First-principles data

We ran r2SCAN ΔSCF on r2SCAN+rVV10 geometries on a surface Ga atom (bonded to 3 As, and to N of the adsorbate; 0.1 Å below the adsorbate-free surface's top heavy atom) beside the adsorbed product of the step NH3 → NH2* + H* (NH3 dissociates at a bond to H) on bare GaAs(110) surface (coverage 0.74 per nm²) (remark: its lab check passed, but had no case like this; the product may have lower forms) and found that its Ga 2p3/2 core-level shift with respect to the substrate line is -0.29 eV, its initial-state component of the Ga 2p3/2 binding energy shift with respect to the substrate line is -0.71 eV and its screening component of the substrate-referenced gallium 2p3/2 binding-energy shift is 0.42 eV.
We ran PBEsol ΔSCF on r2SCAN+rVV10 geometries on a surface Ga atom (bonded to 5 O; 1.8 Å below the adsorbate-free surface's top heavy atom) beside reacted SiH2Cl2 (split into SiH2 (on O) and 2 × Cl (on Ga)) on beta-Ga2O3 (010) (clean surface) (coverage 0.73 per nm²) (remark: its lab check passed, but had no case like this; the surface is metastable, as it has a lower form; other products may be lower) and found that its Ga 2p3/2 core-level shift with respect to the substrate line is 0.66 eV.